Calculated properties

Q: What does r²SCAN+rVV10 give for the (102) surface of Ag2MgTe2 (P42/nmc)?
A: The ionisation energy is 4.4 eV.

Task: estimate the r²SCAN+U result for the (1 1 0) surface of cubic FeF₃ (Pm3̄m, #221).
Answer: ionisation energy 10.3 eV

Task: estimate the r2SCAN result for the (0 1 0) surface of cobalt iron sulfide CoFe₂S₃ (Imm2, #44).
Answer: ionisation energy 5.4 eV

Q: What does r2SCAN give for the (1 0 2̄) surface of yttrium tantalum oxide YTa₃O₉ (P2₁/m, #11)?
A: The ionisation energy is 7.2 eV.